DFT results

## WB₄ (tungsten tetraboride) (Immm, orthorhombic)
DFT-LDA results
electronic DOS in a window of about ±0.4 eV centered on the Fermi energy: 0.097 states/eV per atom